Calculated properties

formula	symmetry	system	functional	result
PtSi₃As₂	P1, No. 1	electrons as charge carriers	HSE06+SOC	highest power factor normalised by the relaxation time at 300 K 13 ×10¹⁰ W/(m K² s); highest power factor normalised by the relaxation time at 600 K 37 ×10¹⁰ W/(m K² s); highest power factor normalised by the relaxation time at 900 K 58 ×10¹⁰ W/(m K² s)
Ag2SnGeS4	Pmn21	electrons	HSE06+SOC	highest power factor normalised by the relaxation time at 300 K 18 ×10¹⁰ W/(m K² s); highest power factor normalised by the relaxation time at 600 K 48 ×10¹⁰ W/(m K² s); highest power factor normalised by the relaxation time at 900 K 68 ×10¹⁰ W/(m K² s)
BaNd₂NiO₅	Immm, No. 71	-	r2SCAN+U	√⟨u_a²⟩ of Ni at 298 K 0.054 angstrom; root-mean-square displacement of nickel atoms along b at 298 K 0.096 angstrom; square root of the c-axis mean-square displacement (MSD) of Ni at 298 K 0.082 angstrom; √⟨u_a²⟩ of O at 298 K 0.089 angstrom; root-mean-square displacement of oxygen atoms along b at 298 K 0.109 angstrom; square root of the c-axis mean-square displacement (MSD) of O at 298 K 0.087 angstrom
Sr₃CaHf₄O₁₂	Pm, No. 6	-	r2SCAN meta-GGA	C11 284 GPa; C12 99.6 GPa; C13 119 GPa; C22 306 GPa; C23 95.3 GPa; C33 290 GPa